Compound, System, Functional, Remark, Minimum Fe–O interatomic distance in charge state -4 [Å], off-centre displacement of the Fe atom at charge -4 [Å]
t-ZrO2, Fe incorporated on the Zr sublattice, r2SCAN, this charge state isn't settled, 1.92, 1.18